DFT results

r2SCAN meta-GGA gives Ga<sub>3</sub>FeZn<sub>8</sub>O<sub>9</sub>N<sub>3</sub>(120) surface [P1, #1] a surface energy of 1.1 J/m2.
r2SCAN meta-GGA predicts that the (2-1-16) surface of Ca3MoO6 [R3] has a surface energy of 1.0 J/m2.
r2SCAN+rVV10 predicts that BeZn<sub>4</sub>HgTe<sub>6</sub>(110) surface [Cm, #8] has a surface energy of 0.3 J/m2.
r2SCAN meta-GGA predicts that KAs(102) surface [P2<sub>1</sub>2<sub>1</sub>2<sub>1</sub>, #19] has a surface energy of 0.3 J/m2.
DFT-LDA gives Pt<sub>7</sub>RuV<sub>4</sub>(110) surface [Cmm2, #35] a surface energy of 2.5 J/m2.
r2SCAN meta-GGA gives the (001) surface of Cd14TiTe16 [P-42m] a surface energy of 0.3 J/m2.
r2SCAN meta-GGA gives TlSc<sub>2</sub>B<sub>3</sub>(0001) surface [P-6m2, #187] a surface energy of 0.4 J/m2.
r2SCAN meta-GGA gives In<sub>7</sub>Pd<sub>16</sub>Y<sub>6</sub>(111) surface [Fm-3m, #225] a surface energy of 1.2 J/m2.
r2SCAN meta-GGA gives SnCu<sub>3</sub>(10-10) surface [P6<sub>3</sub>/mmc, #194] a surface energy of 0.9 J/m2.
vdW-DF3-opt2 predicts that Ta<sub>3</sub>TiS<sub>2</sub>(001) surface [P4/nmm, #129] has a surface energy of 0.3 J/m2.
r2SCAN meta-GGA gives BiY<sub>2</sub>O<sub>2</sub>(103) surface [I4/mmm, #139] a surface energy of 0.8 J/m2.
DFT (PBEsol) predicts that α-AlLiO<sub>2</sub>(10-14) surface [R-3m, #166] has a surface energy of 1.1 J/m2.
r2SCAN meta-GGA predicts that TaGa<sub>4</sub>Zn<sub>8</sub>Sb<sub>3</sub>N<sub>16</sub>(010) surface [P1, #1] has a surface energy of 1.3 J/m2.
r2SCAN meta-GGA gives AlCuY<sub>2</sub>(001) surface [Amm2, #38] a surface energy of 0.9 J/m2.
r2SCAN meta-GGA predicts that Al<sub>2</sub>MgLi(110) surface [I4/mmm, #139] has a surface energy of 0.8 J/m2.
r2SCAN meta-GGA predicts that Be<sub>2</sub>BPN<sub>4</sub>(110) surface [Pc, #7] has a surface energy of 1.6 J/m2.
r2SCAN+rVV10 predicts that PbICl(211) surface [P4/nmm, #129] has a surface energy of 0.3 J/m2.
r2SCAN+rVV10 predicts that InPb<sub>5</sub>Cs<sub>6</sub>Br<sub>18</sub>(101) surface [P-1, #2] (remark: perhaps lowered by a distortion) has a surface energy of 0.2 J/m2.
r2SCAN meta-GGA predicts that Nb<sub>10</sub>Zr<sub>2</sub>Ba<sub>4</sub>O<sub>17</sub>F<sub>2</sub>(001) surface [I4/mmm, #139] has a surface energy of 0.1 J/m2.
r2SCAN meta-GGA predicts that FeBa<sub>3</sub>Si<sub>2</sub>O<sub>8</sub>(310) surface [C2/m, #12] has a surface energy of 0.8 J/m2.
r2SCAN+rVV10 gives Hg<sub>2</sub>Ag<sub>2</sub>Zr<sub>15</sub>Sb(01-12) surface [R-3c, #167] a surface energy of 2.0 J/m2.
r2SCAN meta-GGA gives AlIn<sub>19</sub>Sb<sub>4</sub>As<sub>16</sub>(1-10) surface [P1, #1] a surface energy of 0.5 J/m2.
r2SCAN meta-GGA gives the (10-10) surface of Pt3CuSn4 [P-3m1] a surface energy of 1.0 J/m2.
r2SCAN meta-GGA predicts that Fe<sub>7</sub>Mn<sub>2</sub>Si<sub>3</sub>(001) surface [P-1, #2] has a surface energy of 1.8 J/m2.